## rhombohedral YOF [R-3m], Se on F's site
r2SCAN results
minimum Se–Y interatomic distance in charge state -1: 2.58 Å
off-centre displacement of the Se atom at charge -1: 0.14 Å